NiAs-type SnCu, -3% [0001] uniaxial strain
functional: PET-OMat-S (machine-learned potential)
remark: without LO-TO splitting
top zone-centre optical mode: 244 cm⁻¹

ordered Sn$_{0.5}$Ge$_{0.5}$O$_{2}$ (No. 31)
functional: revPBE+D3
electron effective mass: 0.17 m₀

CdSn2ZnO4 (Pmm2)
functional: PBEsol
formation enthalpy: -1.13 eV per atom

Gd$_{2}$O$_{2}$Se (gadolinium oxyselenide) (No. 164)
functional: PBE
net magnetization: 2.80 μB/atom